| compound | case | functional | remark | result |
|---|---|---|---|---|
| CO adsorbed on AlN(10-10), with one OH on each top Al and one H on each top N | coverage 1.08 per nm², intact | r²SCAN+rVV10 | the surface is metastable, as it has a lower form | total Bader charge summed over the adsorbate atoms, net of nuclear charge -0.01 e; VL shift upon adsorption 0.01 eV |
| atomic H on Cp-precovered Ru(10-15) (1.8 Cp/nm²) | supercell area of 1.69 nm² | rev-vdW-DF2 | - | q_Bader(ads) -0.29 e; change in work function due to adsorption 0.01 eV; maximum harmonic vibrational wavenumber of the adsorbate 1127 cm^-1 |
| SiH2I2 adsorbate on the Si-terminated (011) surface of PtSi (axis setting b < a < c) precovered with 15.8 Si atoms per nm² | supercell area of 1.58 nm² | rev-vdW-DF2 | the search may have missed a lower arrangement of the layer | q_Bader(ads) 0.01 e; change in work function due to adsorption -0.20 eV; maximum harmonic vibrational wavenumber of the adsorbate 2188 cm^-1 |
| Co(EtCp)2 adsorbed on Si-terminated CoSi2(111) precovered with 4.0 CH3 per nm² | supercell area of 1.49 nm² | rev-vdW-DF2 | includes a transfer of charge that depends on the cell, and is probably overstated | q_Bader(ads) 0.42 e; change in work function due to adsorption -1.31 eV; maximum harmonic vibrational wavenumber of the adsorbate 3151 cm^-1 |
| RuF4 adsorbed on Al-terminated RuAl(100) precovered with 7.4 C per nm² | 1.07 nm² cell | rev-vdW-DF2 | the surface itself rearranges; the layer rearranges into a lower form than its reference; the search may have missed a lower arrangement of the layer | q_Bader(ads) -2.99 e; change in work function due to adsorption 0.63 eV |
| Cl/MoSi2(112) (tetragonal, Si termination, F precoverage 16.9 nm⁻²) | supercell area of 1.24 nm² | rev-vdW-DF2 | the surface itself rearranges; the layer rearranges into a higher form than its reference, and a lower one may exist; the layer has a lower arrangement that the search missed; may include a further rebuilding of the surface | q_Bader(ads) -0.66 e; change in work function due to adsorption 0.07 eV; maximum harmonic vibrational wavenumber of the adsorbate 349 cm^-1 |
| Al(N(CH3)2)(EtCp) adsorbed on Al-terminated NiAl(100) | - | rev-vdW-DF2 | an adsorbate's ring lies on the surface, and has nearly left its metal | q_Bader(ads) -3.10 e; adsorbate-induced work function change, one adsorbate per 1.49 nm² -0.40 eV; maximum harmonic vibrational wavenumber of the adsorbate 3030 cm^-1 |
| Sc(N(CH3)2)3 adsorbed on Al/Sc-terminated Al3Sc(111) precovered with 3.4 CH3CH(CH2)CH3 per nm² | supercell area of 2.03 nm² | rev-vdW-DF2 | - | q_Bader(ads) 0.01 e; change in work function due to adsorption 0.31 eV; maximum harmonic vibrational wavenumber of the adsorbate 2982 cm^-1 |
| P(CH3)2 on Al/Cu-terminated η2-CuAl(001) (axis setting b < c < a) | - | rev-vdW-DF2 | - | q_Bader(ads) -0.75 e; adsorbate-induced work function change, one adsorbate per 1.23 nm² -0.44 eV; maximum harmonic vibrational wavenumber of the adsorbate 3016 cm^-1 |
| ring-closed CCCHCHCH adsorbed on the aluminum-terminated (10-11) face of Ni2Al3 | - | rev-vdW-DF2 | - | q_Bader(ads) -2.36 e; adsorbate-induced work function change, one adsorbate per 1.21 nm² -0.05 eV; maximum harmonic vibrational wavenumber of the adsorbate 3118 cm^-1 |
| additional H atom adsorbed on the Al-terminated (110) surface of Al3Ta carrying 21.5 preadsorbed H per nm² | supercell area of 1.4 nm² | rev-vdW-DF2 | the layer rearranges into a higher form than its reference, and a lower one may exist; the layer is metastable | q_Bader(ads) -0.82 e; change in work function due to adsorption 0.04 eV; maximum harmonic vibrational wavenumber of the adsorbate 1175 cm^-1 |
| Si2H6 adsorbed on the Si-terminated (112) surface of tetragonal WSi2 precovered with Si at 9.6 nm⁻² | supercell area of 1.24 nm² | rev-vdW-DF2 | the surface itself rearranges | q_Bader(ads) -0.05 e; change in work function due to adsorption -0.09 eV; maximum harmonic vibrational wavenumber of the adsorbate 2155 cm^-1 |
| NH2 adsorbed on Ir(211) precovered with 1.6 (EtCp) per nm² | 1.82 nm² cell | rev-vdW-DF2 | - | q_Bader(ads) -0.26 e; change in work function due to adsorption -0.20 eV; maximum harmonic vibrational wavenumber of the adsorbate 3443 cm^-1 |
| OH on fluorinated r-GeO2(110) with terminal and bridging F densities of 5.6 and 5.6 nm⁻² | non-dissociative adsorption, θ = 0.93 nm⁻² | r²SCAN+rVV10 | - | total Bader charge summed over the adsorbate atoms, net of nuclear charge 0.02 e; VL shift upon adsorption 0.12 eV; adsorbate magnetic moment, Hirshfeld spin analysis, magnitude 0.99 μ_B |
| SiMe3(NMe2) adsorbed on GaN(0001), with H on three in four of the top Ga atoms | non-dissociative adsorption, θ = 0.95 nm⁻² | r²SCAN+rVV10 | the slab has an unscreened polarization field | total Bader charge summed over the adsorbate atoms, net of nuclear charge 0.11 e; VL shift upon adsorption -0.99 eV |
| CoCp2 adsorbed on fluorinated bixbyite In2O3(111), with 3.4 bridging F per nm² | non-dissociative adsorption, θ = 0.56 nm⁻² | r²SCAN+rVV10 | a self-trapped state could be lower; the gap nearly closes, so it's sensitive to the cell and method; a bond of the surface opens | total Bader charge summed over the adsorbate atoms, net of nuclear charge 0.91 e; VL shift upon adsorption -2.26 eV; adsorbate magnetic moment, Hirshfeld spin analysis, magnitude 0.00 μ_B |